Compound	Case	Method	Remark	Intrinsic coercive field from the path's steepest slope (forward) [MV/cm]	Intrinsic coercive field from the path's steepest slope (backward) [MV/cm]
polar orthorhombic HfO$_2$ (space group Pca2_1) with 6.25% of the cations replaced by La and 6.25% by Ta	+2% biaxially strained (001) film, disorder represented by a single Hf$_{28}$La$_2$Ta$_2$O$_{64}$ SQS, concerted polarization flip, polar and spacer layers exchanging roles	r2SCAN meta-GGA	the same calculation in r2SCAN+rVV10 missed its lab check; real films switch at far lower fields	23.5	22.5
polar orthorhombic (Pca21) HfO2 with Sn on 6.25% of the cation sites	(001) film at +2% biaxial strain, one quasi-random Hf30Sn2O64 cell, uniform polarization reversal with the polar and spacer layers swapping roles	DFT (PBEsol)	the same calculation in r2SCAN+rVV10 missed its lab check; real films switch at far lower fields	36.4	28.5
wurtzite ZnS with 8.33% Ca on the cation sublattice	unstressed, one Zn$_{44}$Ca$_4$S$_{48}$ SQS, uniform polarity inversion across the flat-layer hexagonal state	r2SCAN meta-GGA	the same calculation in r2SCAN+rVV10 missed its lab check; real films switch at far lower fields	27.9	28.0
wurtzite AlN with Ga on 8.33% of the cation sites and Lu on 8.33% of the cation sites	stress-free, one quasi-random Al40Ga4Lu4N48 cell, uniform polarization reversal through the layered hexagonal structure	r2SCAN+rVV10	this method missed its lab check; real films switch at far lower fields	30.1	30.6
polar orthorhombic (Pca21) HfO2 with La on 6.25% of the cation sites and compensating vacancies on 1.56% of the O sites	(111) film at +2% biaxial strain, one quasi-random Hf30La2O63 cell, uniform polarization reversal through the tetragonal structure	DFT-LDA	the same calculation in r2SCAN+rVV10 missed its lab check; the tetragonal structure is distorted; real films switch at far lower fields	10.6	7.9
Er-doped polar orthorhombic Hf$_{0.5}$Zr$_{0.5}$O$_2$ (Pca2₁) with Er on 6.25% of cation sites and charge-compensating vacancies on 1.56% of O sites	biaxially strained (-2%) (001) film, single Hf$_{15}$Zr$_{15}$Er$_2$O$_{63}$ SQS, coherent polarization reversal through the tetragonal structure	r2SCAN+rVV10	this method missed its lab check; real films switch at far lower fields	10.5	8.0
polar orthorhombic (Pca21) HfO2 with Al on 12.5% of the cation sites and compensating vacancies on 3.12% of the O sites	(111) film at 0% biaxial strain, one quasi-random Hf28Al4O62 cell, uniform polarization reversal with the polar and spacer layers swapping roles	r2SCAN+rVV10	this method missed its lab check; a more distorted form of the stress-free polar phase is lower; another path to the same state is lower; real films switch at far lower fields	8.0	10.9
polar orthorhombic Hf$_{0.5}$Zr$_{0.5}$O$_2$ (space group Pca2₁)	ε = -1% (biaxial), (011) film, Hf$_{16}$Zr$_{16}$O$_{64}$ SQS supercell, uniform P reversal, oxygen moving across the cation planes via a Pbcm structure	DFT (PBEsol)	the same calculation in r2SCAN+rVV10 missed its lab check; real films switch at far lower fields	16.4	16.4
wurtzite GaN alloyed with Ca and Hf at 8.33% and 8.33% of the cation sites, respectively	film orientation (0001), biaxial strain -2%, one Ga$_{40}$Ca$_4$Hf$_4$N$_{48}$ SQS, switching path: uniform, via layered hexagonal	DFT (PBEsol)	the same calculation in r2SCAN+rVV10 missed its lab check; real films switch at far lower fields	41.5	38.4
polar orthorhombic (Pca21) HfO2 with Nd on 6.25% of the cation sites and compensating vacancies on 1.56% of the O sites	(111) film at 0% biaxial strain, one quasi-random Hf30Nd2O63 cell, uniform polarization reversal with the polar and spacer layers swapping roles	r2SCAN+rVV10	this method missed its lab check; real films switch at far lower fields	14.2	8.8
wurtzite AlN alloyed with Be and Ge at 25% and 25% of the cation sites, respectively	unstressed, one Al$_{24}$Be$_{12}$Ge$_{12}$N$_{48}$ SQS, uniform polarity inversion across the flat-layer hexagonal state	DFT-LDA	the same calculation in r2SCAN+rVV10 missed its lab check; real films switch at far lower fields	35.6	34.7
wurtzite AlN alloyed with Ca and Hf at 16.7% and 16.7% of the cation sites, respectively	film orientation (0001), biaxial strain 0%, one Al$_{32}$Ca$_8$Hf$_8$N$_{48}$ SQS, switching path: uniform, via layered hexagonal	r2SCAN meta-GGA	the same calculation in r2SCAN+rVV10 missed its lab check; real films switch at far lower fields	28.1	28.2
polar orthorhombic ZrO$_2$ (space group Pca2_1) with 6.25% of the cations replaced by Ca and 12.5% by Nb	no applied stress, one quasirandom Zr$_{26}$Nb$_4$Ca$_2$O$_{64}$ supercell, single-domain homogeneous reversal by way of the T phase (P4_2/nmc)	DFT-LDA	the same calculation in r2SCAN+rVV10 missed its lab check; real films switch at far lower fields	8.8	11.6
Ba-doped polar orthorhombic Hf$_{0.5}$Zr$_{0.5}$O$_2$ (Pca2₁) with Ba on 3.12% of cation sites and charge-compensating vacancies on 1.56% of O sites	-3% biaxially strained (001) film, disorder represented by a single Zr$_{16}$Hf$_{15}$BaO$_{63}$ SQS, concerted polarization flip, polar and spacer layers exchanging roles	DFT (PBEsol)	the same calculation in r2SCAN+rVV10 missed its lab check; real films switch at far lower fields	13.6	10.1
Be-doped polar orthorhombic ZrO$_2$ (Pca2₁) with Be on 3.12% of cation sites and charge-compensating vacancies on 1.56% of O sites	biaxially strained (+2%) (111) film, single Zr$_{31}$BeO$_{63}$ SQS, coherent polarization reversal through the tetragonal structure	DFT-LDA	the same calculation in r2SCAN+rVV10 missed its lab check; real films switch at far lower fields	11.8	6.1
wurtzite ZnO with 8.33% Ca on the cation sublattice	film orientation (0001), biaxial strain +1%, one Zn$_{44}$Ca$_4$O$_{48}$ SQS, switching path: uniform, via layered hexagonal	DFT (PBEsol)	the same calculation in r2SCAN+rVV10 missed its lab check; real films switch at far lower fields	21.3	21.3
polar Pca2₁ ZrO$_2$ with cation-site Al and anion-site Cl fractions of 3.12% and 1.56% respectively	no applied stress, one quasirandom Zr$_{31}$AlO$_{63}$Cl supercell, single-domain homogeneous reversal by way of the T phase (P4_2/nmc)	DFT (PBEsol)	the same calculation in r2SCAN+rVV10 missed its lab check; real films switch at far lower fields	9.8	4.5
polar orthorhombic (Pca21) Hf0.5Zr0.5O2 with Ge on 6.25% of the cation sites and Ti on 6.25% of the cation sites	stress-free, one quasi-random Hf14Zr14Ge2Ti2O64 cell, uniform polarization reversal through the tetragonal structure	r2SCAN meta-GGA	the same calculation in r2SCAN+rVV10 missed its lab check; real films switch at far lower fields	8.1	6.2
wurtzite AlN alloyed with Ca and Zr at 8.33% and 8.33% of the cation sites, respectively	film orientation (0001), biaxial strain +1%, one Al$_{40}$Ca$_4$Zr$_4$N$_{48}$ SQS, switching path: uniform, via layered hexagonal	DFT (PBEsol)	the same calculation in r2SCAN+rVV10 missed its lab check; real films switch at far lower fields	24.0	23.0
polar orthorhombic ZrO$_2$ (space group Pca2₁)	(011) thin film, +2% biaxial misfit strain, collective polarization reversal with the roles of the polar and spacer layers interchanged	r2SCAN+rVV10	this method missed its lab check; real films switch at far lower fields	9.9	9.6
wurtzite GaN alloyed with Li and Hf at 12.5% and 25% of the cation sites, respectively	unstressed, one Ga$_{30}$Hf$_{12}$Li$_6$N$_{48}$ SQS, uniform polarity inversion across the flat-layer hexagonal state	r2SCAN+rVV10	this method missed its lab check; real films switch at far lower fields	13.5	14.6
wurtzite ZnO alloyed with Li and Ga at 16.7% and 16.7% of the cation sites, respectively	unstressed, one Zn$_{32}$Li$_8$Ga$_8$O$_{48}$ SQS, uniform polarity inversion across the flat-layer hexagonal state	r2SCAN+rVV10	this method missed its lab check; real films switch at far lower fields	13.1	13.7
wurtzite GaN alloyed with Be and Hf at 4.17% and 4.17% of the cation sites, respectively	unstressed, one Ga$_{44}$Be$_2$Hf$_2$N$_{48}$ SQS, uniform polarity inversion across the flat-layer hexagonal state	DFT-LDA	the same calculation in r2SCAN+rVV10 missed its lab check; real films switch at far lower fields	35.4	34.5
wurtzite GaN alloyed with Be and Si at 16.7% and 16.7% of the cation sites, respectively	unstressed, one Ga$_{32}$Be$_8$Si$_8$N$_{48}$ SQS, uniform polarity inversion across the flat-layer hexagonal state	r2SCAN meta-GGA	the same calculation in r2SCAN+rVV10 missed its lab check; real films switch at far lower fields	40.5	41.9
polar Pca2₁ ZrO$_2$ with cation-site Sc and anion-site Cl fractions of 3.12% and 1.56% respectively	no applied stress, one quasirandom Zr$_{31}$ScO$_{63}$Cl supercell, single-domain homogeneous reversal by way of the T phase (P4_2/nmc)	DFT-LDA	the same calculation in r2SCAN+rVV10 missed its lab check; real films switch at far lower fields	10.6	11.1
cation-deficient wurtzite AlN with 2.08% of cation sites vacant to compensate Zr on 6.25% of cation sites	film orientation (0001), biaxial strain +3%, one Al$_{44}$Zr$_3$N$_{48}$ SQS, switching path: uniform, via layered hexagonal	DFT-LDA	the same calculation in r2SCAN+rVV10 missed its lab check; real films switch at far lower fields	14.0	14.0
polar orthorhombic (Pca21) ZrO2 with C on 1.56% of the anion sites and compensating vacancies on 1.56% of the O sites	stress-free, Zr32CO62 cell, uniform polarization reversal with the polar and spacer layers swapping roles	DFT (PBEsol)	the same calculation in r2SCAN+rVV10 missed its lab check; real films switch at far lower fields	6.5	5.7
Er-doped polar orthorhombic HfO$_2$ (Pca2₁) with Er on 6.25% of cation sites and charge-compensating vacancies on 1.56% of O sites	biaxially strained (0%) (001) film, single Hf$_{30}$Er$_2$O$_{63}$ SQS, coherent polarization reversal through the tetragonal structure	DFT-LDA	the same calculation in r2SCAN+rVV10 missed its lab check; the tetragonal structure is no minimum here, so the path may pass by others; real films switch at far lower fields	13.9	12.5
HfO$_2$:Ti (Pca2₁, Ti on 6.25% of cation sites)	+2% biaxially strained (001) film, disorder represented by a single Hf$_{30}$Ti$_2$O$_{64}$ SQS, concerted polarization flip, polar and spacer layers exchanging roles	r2SCAN meta-GGA	the same calculation in r2SCAN+rVV10 missed its lab check; probably an upper bound; real films switch at far lower fields	32.1	27.0
polar orthorhombic (Pca21) Hf0.5Zr0.5O2 with Al on 6.25% of the cation sites and Ta on 6.25% of the cation sites	(001) film at 0% biaxial strain, one quasi-random Hf14Zr14Al2Ta2O64 cell, uniform polarization reversal with oxygen crossing the cation planes, through Pbcm	r2SCAN+rVV10	this method missed its lab check; real films switch at far lower fields	15.4	16.4
polar orthorhombic ZrO$_2$ (space group Pca2_1) with 6.25% of the cations replaced by Y and 3.12% by Mo	no applied stress, one quasirandom Zr$_{29}$Y$_2$MoO$_{64}$ supercell, single-domain homogeneous reversal by way of the T phase (P4_2/nmc)	r2SCAN meta-GGA	the same calculation in r2SCAN+rVV10 missed its lab check; real films switch at far lower fields	7.6	7.3
wurtzite GaN alloyed with Li and P at 4.17% and 4.17% of the cation sites, respectively	unstressed, one Ga$_{44}$Li$_2$P$_2$N$_{48}$ SQS, uniform polarity inversion across the flat-layer hexagonal state	r2SCAN+rVV10	this method missed its lab check; real films switch at far lower fields	38.0	40.5